crystal & system & theory & remark & internuclear distance r between the attacked silicon and the leaving carbon [Å] & distance between the attacked Si and the O of the molecule [Å] & O–H distance (O from the molecule, H the transferred atom) [Å] & C···H distance (leaving atom to transferred atom) [Å] \\
\hline
amorphous SiC:H dielectric whose H atomic fraction is 42% (represented by Si$_{40}$C$_{44}$H$_{60}$) & reaction Si-C + CH3OH → Si-OCH3 + H-C of one molecule with one Si-C bond, at one 1.88 Å bond picked for a low transition state, with the attacked Si bonded to 4 C, and the leaving C to 4 Si at angles of 85°, 119° and 137° to the bond, with the molecule beside it, before it reacts & r2SCAN+rVV10 & the glass is a bond-switching model & 1.88 & 5.11 & 0.97 & 5.74 \\